Computed values

compound, system, theory, remark, result
H-decorated V_Si near the Si₂N₂O/Si(001) interface, 3.5 Å into the Si from interface 1, TASK, one site in one model; one charge is only metastable; a broken-symmetry spin state; the same calculation in HSE06 missed its lab check, "E_t − E_v (+1/0), Si -0.22 eV"
an O vacancy near the interface of HfSiO4 on Si(001), "0.7 Å into the amorphous HfSiO4 from interface 2, the lower (001) face of Si against HfSiO4, at a site bonded to 2 Hf + 1 Si", HISS, one site in one model; a metastable level in HSE06; not converged with the cell's size; a lower structure may be missing; the same calculation in HSE06 missed its lab check, "E_t − E_v (+2/+1), Si 0.22 eV"
an O vacancy with added N near the interface of SiO2 on Si(001) (model 3), 0.3 Å into the Si from interface 1, HISS, one site in one model; includes a wider rearrangement of the stack; its depth differs with its charge; the same calculation in HSE06 missed its lab check, "E_t − E_v (+1/-1), Si 0.75 eV"